First-principles data

r²SCAN gives Cd2UO5 [C2/c] a compression modulus of 113 GPa.

r²SCAN predicts that trigonal Lu2O2S [P-3m1, no. 164] has a compression modulus of 137 GPa.

r²SCAN predicts that cubic Al3Ge [Pm-3m, no. 221] has a compression modulus of 81 GPa.

Experiment gives Zr3Al3C5 (P63/mmc) a bulk modulus of 202 GPa (ceramic). r²SCAN predicts that hexagonal Zr3Al3C5 [P63/mmc, no. 194] has a compression modulus of 206 GPa.